Computed values

Task: estimate the r2SCAN+U result for copper germanate in #2.
Answer: O 2p orbital occupancy per atom 5.1 and mean energy of the filled oxygen 2p states measured from the valence band edge -3.10 eV

Task: estimate the DFT-r2SCAN result for Y2RhP in Amm2.
Answer: CIE L* 74, CIELAB a* (+ red, − green) 1, color parameter b* 0.00 and CIELAB chroma 1